Simulation summary

According to DFT (PBE), CrMoC2 in P4/mmm has a heat of formation of 0.10 eV/atom.
At the DFT-LDA level, SnSi3O8 in C2 (remark: doubtful: it includes the strain energy of another functional's geometry) shows a heat of formation of -2.71 eV/atom.